Simulation summary

Mo3Rh5 [#65]
functional: r²SCAN
volume-normalized absorption cross section of a small nanosphere in water (400–700 nm): 7.0 μm²/μm³
volume-normalized absorption cross section of a small nanosphere in water (700–1350 nm): 2.2 μm²/μm³

CdNi4Zr [#216]
functional: r²SCAN
unscreened intraband plasma energy: 2.87 eV
energy of the lowest plasmon mode: 8.11 eV
quasi-static Q_LSPR (−ε1/ε2) at 633 nm: 0.45
solar-weighted absorptance of an optically thick sample: 38 %
T_vis of a 10 nm film: 29 %
average interband ε₂ between 800 and 2500 nm: 61